First-principles data

Calculations on a Si dangling bond (backed by two Si and one Ge, a centre of the Pb family) near the interface of SiO2 on Si0.75Ge0.25(001) coherently strained to Si (0.9 Å into the Si0.75Ge0.25 from interface 1, total charge 0, reaction: Si-F + H2O → Si-OH + HF) with r2SCAN + harmonic transition-state theory (remark: one path at one site in one model; only H's modes are counted, with one too many at the saddle; no tunnelling; not checked against measurements) yield a hydrogen/deuterium rate ratio of the back reaction at 125 °C of 1.7 and a hydrogen/deuterium rate ratio of the back reaction at 400 °C of 1.4.